Computed values

1. polar orthorhombic (Pca21) ZrO2 with Lu on 6.25% of the cation sites and compensating vacancies on 1.56% of the O sites, (111) film at +2% biaxial strain, one quasi-random Zr30Lu2O63 cell, uniform polarization reversal with the polar and spacer layers swapping roles: PBEsol (remark: not checked against measurements) polarization switching barrier 17.0 meV per formula unit, E$_{reversed}$ − E$_{initial}$ (dopants fixed in place) 7.4 meV per formula unit, P$_{sp}$ (half the switching charge along c) 42.4 μC cm⁻²
2. interstitial boron impurity just beneath the (100) face of copper, 1.7 boron atoms per nm², in the most stable of the sites lying up to 2.15 Å under the surface: rev-vdW-DF2 (remark: this method missed its lab check on pure metals; a host atom moved far off its site; metastable, as a structure with a displaced host atom lies lower) ΔE$_{abs}$ for BH$_{3}$(g) → B(abs) + 3/2 H$_{2}$(g) (negative if exothermic) 0.26 eV, ΔE relative to on-surface B 0.36 eV
3. the gas-phase ligand exchange Hf(C2H5)Cl3 + Zn(C2H5)2 → Hf(C2H5)2Cl2 + Zn(C2H5)Cl: ωB97M-V//ωB97X-D3(BJ) Eckart tunneling correction factor for the highest transition state at 100 °C 1, Eckart tunneling correction factor for the highest transition state at 200 °C 1, Eckart tunneling correction factor for the highest transition state at 300 °C 1, Eckart tunneling correction factor for the highest transition state at 400 °C 1
4. amorphous phase of In-Ga-Zn-O with 3:2:1 cation stoichiometry, O atom (bonded to 3 In and 1 Ga; 3.78 Å from the defect) at interstitial H (charge -1; as a hydroxyl; nearest metals Ga at 2.4 Å, Ga at 2.5 Å, Zn at 2.5 Å, In at 2.7 Å and In at 2.7 Å): r²SCAN (remark: not checked against measurements; a learned potential made the glass; it may ionize in a larger cell; metals trap two of the electrons, and in HSE06 such forms are almost never as stable as charge +1; without the cell's charged background, about 0.2 eV higher per unit of positive charge; with the core hole its sign may differ) initial-state O 1s binding energy relative to the average for oxygen in the defect-free film 0.54 eV, initial-state ΔBE(O 1s) vs. the same atom without the defect -0.04 eV
5. bare Ru(0001), ordered monolayer of the carboxylic acid C8H8O2 (R-COOH → RCOO* + ½ H2, R = benzyl), 3.97 molecules per nm², 2 per cell: r2SCAN+rVV10 on rev-vdW-DF2 geometries (remark: not checked against measurements) ΔE$_{rxn}$ per molecule (vs uncoated surface + gas, negative if favourable) -2.16 eV, substrate workfunction (WF) before SAM deposition 5.17 eV
6. SiON wet-etch step in which H$_{3}$PO$_{4}$ and H$_{3}$O⁺ jointly cleave the Si-O bond of the model cluster Si(NH$_{2}$)(OH)$_{2}$-OSiH$_{3}$ in water, associative mechanism, 3 additional explicit waters, preformed etchant complex at 1 mol/L: ωB97M-V/SMD//B3LYP-D4 (remark: this method missed its lab check) electronic energy of the adduct (third intermediate) referenced to the infinitely separated reactants -101.2 kJ mol⁻¹, electronic energy of the fourth transition state relative to the separated reactants (Si-O breaks and H transfer) -51.5 kJ/mol, relative electronic energy of intermediate 4 (adduct, separated reactants = 0) -124.2 kJ mol⁻¹, TS5 (H transfer) ΔE$_{el}$ vs. infinitely separated reactants -81.6 kJ mol⁻¹, E$_{el}$(INT5, adduct) − E$_{el}$(separated reactants) -88.3 kJ mol⁻¹, E$_{el}$(TS6) − E$_{el}$(separated reactants) for Si-O cleavage -76.7 kJ mol⁻¹
7. amorphous SiO$_{2}$ with 4.1 OH groups/nm², O atom (in C2H7O3Si; bonded to H and Si; donating an H bond to O) of the adsorbed product of the step O-Si(OMe)3* + H2O → O-Si(OH)(OMe)2* + MeOH (earlier: Si(OMe)4 binds at O-H and loses OMe as MeOH), surface concentration Γ = 0.69 nm⁻²: r2SCAN+rVV10 (remark: one small patch, and a learned potential made the glass; the surface is metastable, as it has a lower form; the product may have lower forms) d(O–H) 0.97 Å, d(O–Si) 1.61 Å, H···A contact length of the donated hydrogen bond (A = O) 1.86 Å, height above the topmost non-hydrogen atom of the adsorbate-free surface 1.1 Å
8. bare anatase TiO2(101), surface Ti atom (bonded to 5 O, and to O of the adsorbate; 0.7 Å below the adsorbate-free surface's top heavy atom) beside intact adsorbed CF3COOH, coverage 0.86 per nm²: r2SCAN on r2SCAN+rVV10 geometries Bader charge on Ti in the ground state 2.32 e, final-state Bader charge of Ti, including the core-hole charge 2.12 e